Calculations on Cr on W's site beside an adatom of H in free-standing monolayer 2H-WSe2 with r2SCAN+rVV10 (remark: the same atoms are lower as another defect; such values missed their lab check) yield an ε(+1/0) − Ev of -0.14 eV, a donor ionization energy (+1/0) of 1.84 eV, a (+1/0) transition level referenced to vacuum of -5.48 eV, an acceptor ionization energy (0/−1) of 1.37 eV, an Ec − ε(0/−1) of 0.33 eV and a (0/-1) transition level referenced to vacuum of -3.98 eV.

Calculations on the electron-impact fragmentation of POBr gas into the cation PO⁺ and the atomic anion Br⁻ with CCSD(T)//ωB97X-D3(BJ) (remark: not checked against measurements) yield a thermodynamic threshold (T = 0 K) of 8.10 eV.

With optB88-vdW//rev-vdW-DF2, we obtain for the surface reaction MoO(OH)I2_ads → MoOI2_ads + OH_ads over Mo(110) (remark: this method puts whole depositions too far uphill) a reaction energy with each species adsorbed separately of -0.23 eV.

Calculations on CH3C(CH2)CH3* dissociation to CH3C(CH)CH3* + H* at the (110) surface of tungsten with RPBE//rev-vdW-DF2 yield an activation energy from the adsorbed reactant of 0.47 eV and a transition-state level on the energy profile, with the gas-phase reactant as zero of -0.03 eV.

Calculations on Si0.5Ge0.5(100), with OH on each dimer's Si and H on its Ge, on alternate sides of the row, after replacing 0.8 OH per nm² by Cl (1.23 nm² cell) with r2SCAN+rVV10 (remark: one random arrangement of the alloy) yield a ⟨q_Bader⟩ before modification, surface Ge sites taking up 1 added Cl of 0.11 e, a Q_Bader (mean, after modification) of surface Ge bonded to 1 added Cl of 0.19 e, a mean length of the intact back bonds to Ge, Si before the modification (surface Ge bonded to 1 Cl of the added atoms) of 2.436 Å and a mean length of the intact back bonds to Ge, Si after the modification (surface Ge bonded to 1 Cl of the added atoms) of 2.436 Å.

With LC-ωPBE-D3(BJ)/SMD//B3LYP-D4, we obtain for the oxidative attack of H2O2 on the Ge–Si bond of the Ge(SiH3)(OH)2–SiH3 cluster model of SiGe in water (explicit solvation by 4 extra waters, 1 molar etchant, oxidation in more than one elementary step) (remark: this method missed its lab check; in ωB97M-V/SMD it lies below a neighboring minimum, so is no barrier from that side) a G(TS1) − ΣG(isolated reactants) at 25 °C (Si–O bond formation and 2 H transfers) of 76.5 kJ mol⁻¹.

Calculations on the gas-phase ion-pair formation e⁻ + BMe3(NCMe) → BMe2(NCMe)⁺ + CH3⁻ + e⁻ (NCMe: acetonitrile) with CCSD(T)//ωB97X-D3(BJ) (remark: not checked against measurements) yield a thermodynamic threshold (T = 0 K) of 8.42 eV.

With RPBE//rev-vdW-DF2, we obtain for F* on Ni/Si-terminated NiSi(111) (remark: the same calculation in rev-vdW-DF2 missed its lab check) an adsorbate binding energy (negative = attractive) of -5.22 eV and a formation energy relative to HF(g) and H2(g) of -1.54 eV.

With HSE06 (partly with r2SCAN force constants) + T-matrix and Boltzmann transport, we obtain for a Mo_{Si} center in 4H-silicon carbide (4H structure, k site of the Si sublattice, defect charge +2, 1e20 defects per cm³, BTE-RTA at 300 K, phonon-carrier scattering excluded) (remark: the same calculation in r2SCAN missed its lab check on dopants that give free carriers; the defect's scattering is probably a little low; from a small supercell, whose images affect the defect strongly) a cut-off frequency below which phonon modes account for 50% of the lattice heat conduction of 2.4 THz and a phonon mean-free-path threshold below which 50% of heat conduction occurs of 1700 nm.

With scalar-relativistic r2SCAN, we obtain for an isolated Y⁰–Pb⁰ atom pair (spin-polarized (unrestricted), lowest state found) (remark: spin-contaminated, so the true ground state's may differ) an excess of α over β electrons at an interatomic distance of 0.5 Å of 3, an excess of α over β electrons at an interatomic distance of 2.4 Å of 1 and an excess of α over β electrons at an interatomic distance of 2.6 Å of 1.

With r2SCAN meta-GGA, we obtain for an O atom (bonded to 1 In, 1 Ga and 1 Zn; 2.90 Å from the defect) at an O vacancy (charge +2; the missing O was bonded to 1 Ga and 2 Zn; nearest metals Zn at 2.2 Å, Ga at 2.3 Å, Zn at 2.5 Å, Zn at 3.1 Å and Ga at 3.7 Å) in a-InGaZnO4 at a low density of 5.53 g/cm³ (remark: such values missed their lab check; a learned potential made the glass) a C_Q(¹⁷O) of 5.12 MHz and an asymmetry parameter η of the electric field gradient tensor of 0.83.

Calculations on solid Tm(C2H12B2N)3(thf) (C2H12B2N has SMILES [BH3-][N+]([BH3-])(C)C) (molecular crystal, space group P21/c, 4 formula units per primitive cell) with rev-vdW-DF2 yield a Tm-O bond length (avg.) of 2.334 angstrom, a Tm-B bond length (avg.) of 2.799 angstrom, a shortest intermolecular H···H distance of 2.18 angstrom, a min. intermol. C-H dist. of 2.81 angstrom and a min. intermol. B-H dist. of 2.97 angstrom.

Calculations on the reaction Si-C + HF → Si-F + H-C of one molecule with one Si-C bond in H-free amorphous silicon oxycarbide with 9 at.% C (Si42C10O64 model) (at one 1.89 Å bond picked as typical, with the attacked Si bonded to 2 O and 2 C, and the leaving C to 4 Si at angles of 82°, 112° and 120° to the bond, at the transition state) with r2SCAN+rVV10 (remark: the glass is a bond-switching model) yield an imaginary frequency ν‡ with the rest of the glass network frozen of 962 1/cm, a distance between the attacked Si and the leaving C of 2.12 angstrom, an interatomic distance from the attacked Si center to the F of the reacting molecule of 1.95 angstrom, a separation of the migrating hydrogen from the molecule-derived fluorine of 1.19 angstrom and a distance between the leaving-group carbon and the transferring hydrogen of 1.39 angstrom.

Calculations on an H atom (neighbours Ga at 1.69 Å (which has 4 O), Ga at 1.83 Å (4 O); nearest O at 2.31 and 2.35 Å) at interstitial H (charge -1; as H on metal; nearest metals Ga at 1.7 Å, Ga at 1.8 Å, Ga at 2.3 Å, Ga at 2.8 Å and In at 3.3 Å) in amorphous indium gallium oxide with an atomic In:Ga ratio of 1:5 with HSE06 on r2SCAN geometries (remark: such values missed their lab check, which had only other elements; a learned potential made the glass; usually not the lowest form at this charge) yield a NQCC C_Q for ²H of -0.042 MHz and an asymmetry parameter η of the electric field gradient tensor of 0.87.

With ωB97M-V//ωB97X-D3(BJ), we obtain for the gas-phase dissociation CHFClI⁺ → CHClI + F⁺ (remark: not checked against measurements) a ΔE of dissociation at 0 K of 12.15 eV.

Calculations on Al-substituted Pbca Hf0.5Zr0.5O2 (antipolar orthorhombic), Al/(all cations) = 6.25%, compensating O vacancy site fraction = 1.56% (in-plane cell vectors of the polar phase's (111) plane scaled by -2% biaxial strain, own orientation of lowest energy, one special quasi-random Hf15Zr15Al2O63 cell) with HSE06 on r2SCAN+rVV10 geometries (remark: not checked against measurements) yield a computed band gap (counting any defect levels) of 5.0 eV.